Si substituting for Ni at the (101) twin boundary in MnP-type NiSi, 0.99 solute atoms per nm²
functional: RPBE
remark: not checked against measurements; a lower structure may exist
ΔE_seg, most stable site, referenced to the like site in bulk NiSi (negative for binding): -1.59 eV